Calculated properties

r²SCAN+U run on V₄OF₁₁ (space group P1) finished: fully spin-polarised energy range at the top of the valence band = 3.01 eV, absolute difference between majority- and minority-spin CBM energies = 1.08 eV
r²SCAN+rVV10 run on Eu(SH)Br (space group P63mc) finished: fully spin-polarised energy range at the top of the valence band = 3.28 eV, absolute difference between majority- and minority-spin CBM energies = 0.44 eV